Calculated properties

Compound  Space group  Case  Functional  Remark  Formation enthalpy [eV/atom]
IrSi4O10  P4/ncc  -  vdW-DF2  -  -2.3
Zr5Ge  P-62m  -  MACE-MPA-0 (machine-learned potential)  -  -0.2
PbCd3S4  Cc  -  PBEsol  -  -0.5
EuMg5  P6/mmm  -  MACE-MPA-0 (machine-learned potential)  -  0.0
RbHg2GaTe4  I222  -  LDA  -  -0.4
ordered Ta0.5Nb0.5O2  R3m  -  HSE06+D3(BJ)  -  -2.2
LaAgIn5  P4/mmm  -  r2SCAN  -  -0.4
SiGeO4  P21  -  GAM  doubtful: it includes the strain energy of another functional's geometry  -2.1
CaVSe3  Pnma  -  PBEsol  -  -1.1
Cs3H2F  Cmcm  -  SevenNet-0 (machine-learned potential)  -  -1.0
ordered Sn0.375Ge0.625Se  Cm  Cm configuration, 25% heteroatomic pairs  rev-vdW-DF2  -  -0.3
ZrNb3Pt8  Immm  -  HSE06  -  -0.9
PtAuPb2  R-3m  -  PBEsol  -  0.0
yttrium monocarbide (YC)  P6_3/mmc  -  r²SCAN+SOC  -  0.1
ordered Cd0.125Zn0.875S0.75Se0.25  P3m1  -  MACE-MPA-0 (machine-learned potential)  -  -0.8
SrCd5  F-43m  -  HSE06  -  -0.2
RbYIn2Cl6  R3  -  vdW-DF-cx  doubtful: it includes the strain energy of another functional's geometry  -1.9
La2PdNiPb2  P-6m2  -  HSE06  -  -0.7
HgTlAsSe  R3m  -  LDA  doubtful: it includes the strain energy of another functional's geometry  0.0
Y3Ru2Zn4  C2/m  -  LDA  doubtful: it includes the strain energy of another functional's geometry  -0.3
YAu4In  Cmmm  -  PBEsol  -  -0.4
YInGaN3  Imm2  -  LDA  doubtful: it includes the strain energy of another functional's geometry  -0.7
TaW2Al  Fm-3m  -  RPA@PBEsol  doubtful: it includes the strain energy of another functional's geometry  0.1
ordered In0.5Al0.5Se  P4/mmm  -  optPBE-vdW  -  -0.4
Ba2Zr2O5  P4/mmm  -  PBEsol  -  -3.1
CoAu5In2Bi2  P3m1  -  BEEF-vdW  -  0.1
Sc4InSeS2  P2/m  -  r2SCAN  -  -1.6
Zr4AlCdC2  P-6m2  -  RPA@r²SCAN  -  -0.7
RuPt2AgAl4  Pmmm  -  MACE-MPA-0 (machine-learned potential)  -  -0.7
ZrMnPt2  P4/mmm  -  RPA@PBEsol  doubtful: it includes the strain energy of another functional's geometry  -0.8
Sr3NbFe2Se9  P-3m1  -  HSE06  doubtful: it includes the strain energy of another functional's geometry  -0.9
SnF3Br  Pmmn  -  rev-vdW-DF2  -  -2.0